Simulation summary

Calculations on Y4HfN5 (space group I4/m) with DFT (r2SCAN) yield a formation energy of -1.97 eV/atom.
Calculations on Zn(NH₂)F (space group P2₁2₁2₁) with hybrid DFT (HSE06) yield a formation energy of -1.04 eV/atom.
Calculations on DySCl (space group Pmmn) with r2SCAN+rVV10 yield a formation energy of -2.55 eV/atom.
With hybrid DFT (HSE06), we obtain for SnGe₂Si (space group I-42d) a formation energy of 0.04 eV/atom.
Calculations on Li₂ZnSiC₂ (space group I-42d) with DFT (r2SCAN) yield a formation energy of 0.02 eV/atom.
Calculations on Cd₂SeS (space group I4₁/amd) with DFT (r2SCAN) yield a formation energy of -0.69 eV/atom.
With SCAN, we obtain for Cr2RhO6 (space group Cmmm) a formation energy of -1.83 eV/atom.
Calculations on La₂₁As₁₆Te₈ (space group P-3m1) with r2SCAN+rVV10 yield a formation energy of -1.77 eV/atom.